Calculated properties

When WGe2 [I4/mmm] is calculated with r2SCAN, from the optical spectrum, the ω_p,intra is 2.95 eV.

We ran r²SCAN on monoclinic PbNd3Sn3TaO14 [C2/c] and found that its formation energy from the elements is -2.7 eV per atom.